First-principles data

With DFT-HSE06, we obtain for the (In_{Hf}–Cuᵢ) defect complex in monoclinic HfO₂ in #14 (charge +1, spin 1/2, about C1 symmetry, nucleus: O with 1 Cu at 1.90 Å, 2 Hf at 2.09 to 2.17 Å and 1 In at 2.25 Å, 1.9 Å from the atom with the most spin) a net p spin on the atom (in its PAW sphere) of 0.077 electrons.